Within r2SCAN+rVV10//rev-vdW-DF2, the reaction Al(dmap)(CH3)* → Al(dmap)* + CH3* on Al/Ni-terminated NiAl(110) precovered with 3.2 Al(CH3) per nm² (0.94 nm² cell, dmap: 1-dimethylamino-2-propoxide) (remark: this method puts whole depositions too far uphill) is found to have a reaction energy with each species adsorbed separately of 0.52 eV.
Within rev-vdW-DF2//r2SCAN+rVV10, the reaction Ti(NMe2)3* → Ti(NMe2)2* + NMe2* (further dissociation; following Ti(NMe2)4 → Ti(NMe2)3* + NMe2*; the grafted Ti is bonded to three Cu of the surface) on bare Cu(111) (0.88 nm² cell) (remark: not checked against measurements) is found to have a reaction energy (negative = exothermic) of 1.54 eV.
The etch step (*O)3Si(OH) + HF(g) + NH3(g) → (*O)2SiF(OH) + *OH + NH3(g) (HF breaking the Si-O back bond, with NH3 as the proton's relay) on hydroxylated α-cristobalite SiO$_{2}$(101) surface with a single-silanol density of 4.9 OH/nm² (cell area 1.63 nm²) was studied in ωB97M-V//r2SCAN+rVV10 (remark: not checked against measurements; the product is barely a minimum), where its energy of the adsorbed product state with respect to the separated reactants equals -0.57 eV.
SiFN(CH$_{3}$)$_{2}$* dissociation into N(CH$_{3}$)$_{2}$* and SiF* on the Co/Si-terminated CoSi$_{2}$(110) surface was studied in optB88-vdW//rev-vdW-DF2 (remark: not checked against measurements; the surface itself rearranges), where its reaction energy with each species adsorbed separately equals -0.38 eV.
the dissociation of adsorbed Al(CH$_{2}$CHCH$_{2}$)I into adsorbed AlI and CH$_{2}$CHCH$_{2}$ on the Al-terminated Ni$_{2}$Al$_{3}$(10-11) surface was studied in RPBE//rev-vdW-DF2 (remark: this method puts whole depositions too far uphill), where its reaction energy with each species adsorbed separately equals -0.54 eV.
Within rev-vdW-DF2 on r2SCAN+rVV10 geometries, the reaction Y-O + NH3 → Y-NH2 + H-O of one molecule with one Y-O bond in glassy Y$_{2}$Si$_{2}$O$_{7}$ (one typical site with d(Y–O) = 2.37 Å, CN(attacked Y) = 7 O, CN(leaving O) = 1 Si + 2 Y, angles at O = 87° and 129° to this bond) (remark: the same calculation in r2SCAN+rVV10 missed its lab check on reaction energies; a learned potential made the glass; other bonds change too; the search is unsure in glasses with a metal; the attacked bond doesn't fully break) is found to have an E(product) − E(empty glass) − E(free molecule) of 2.06 eV.
Within r2SCAN+rVV10//rev-vdW-DF2, HCOOH* → CHOH* + O* on Mo(110) already carrying 2.9 × 10¹⁴ (CH$_{3}$)$_{3}$CN/cm² (A = 1.75 nm²) (remark: not checked against measurements) is found to have a reaction energy with each species adsorbed separately of -1.48 eV.
Within r2SCAN+rVV10//rev-vdW-DF2, the reaction Mo(NH3)P(PF3)* → Mo(NH3)P* + PF3* on Mo/N-terminated β-Mo2N(001) (remark: this method puts whole depositions too far uphill) is found to have a reaction energy with each species adsorbed separately of 0.27 eV.
Within r2SCAN+rVV10//rev-vdW-DF2, the dissociation of Ir(acac)(CO)* into Ir(CO)* and acac* on the Ir(100) surface (acac: acetylacetonate) (remark: this method puts whole depositions too far uphill) is found to have a reaction energy with each species adsorbed separately of -0.01 eV.
the decomposition of surface-bound PFO to surface-bound PF and oxygen adatom on Rh(100) was studied in RPBE//rev-vdW-DF2 (remark: not checked against measurements), where its reaction energy with each species adsorbed separately equals -0.28 eV.
dissociation of adsorbed SiCl$_{3}$N(CH$_{3}$)$_{2}$ into SiCl$_{2}$N(CH$_{3}$)$_{2}$* and Cl* on Si-terminated Mo$_{5}$Si$_{3}$(110) was studied in r2SCAN+rVV10//rev-vdW-DF2 (remark: not checked against measurements), where its reaction energy with each species adsorbed separately equals -1.61 eV.
the reaction TiI4* + SiI3* → TiI3* + SiI4* on Si/Ti-terminated Ti5Si3(0001) was studied in optB88-vdW//rev-vdW-DF2 (remark: this method puts whole depositions too far uphill; the program warned about an electronic state), where its reaction energy with each species adsorbed separately equals 1.22 eV.
Within optB88-vdW//rev-vdW-DF2, the step HCl* → Cl* + H* on the Si-terminated NbSi$_{2}$(10-12) surface with a Cl precoverage of 5.2 nm⁻² (A = 1.53 nm²) (remark: not checked against measurements) is found to have a reaction energy with each species adsorbed separately of -1.10 eV.
The reaction O-H* + O-AlMeCl* → (O)2AlCl* + CH4 (later ligand exchange; following O-H* + AlMe2Cl → O-AlMeCl* + CH4; the grafted Al is bonded to one O and one OH of the surface) on hydroxylated hexagonal La2O3(0001), with 10.0 OH per nm² (1.20 nm² cell) was studied in RPBE//r2SCAN+rVV10 (remark: not checked against measurements), where its ΔE$_{rxn}$ (separated products) equals -0.14 eV, its E$_{rxn}$ to the isolated products, best site sampled equals -0.85 eV and its pre-desorption reaction energy (to adsorbed products) equals 0.61 eV.
Within r2SCAN+rVV10//rev-vdW-DF2, the reaction AlHBr* → AlBr* + H* on Al-terminated D023-ZrAl3(110) (remark: this method puts whole depositions too far uphill) is found to have a reaction energy with each species adsorbed separately of 0.04 eV.
the reaction Ti(CH3CH(CH3)O)4* + H* → Ti(CH3CH(CH3)O)3* + CH3CH(CH3)OH* on Si/Ti-terminated C54-TiSi2(131) (axes a < b < c) was studied in optB88-vdW//rev-vdW-DF2 (remark: this method puts whole depositions too far uphill), where its reaction energy with each species adsorbed separately equals -0.58 eV.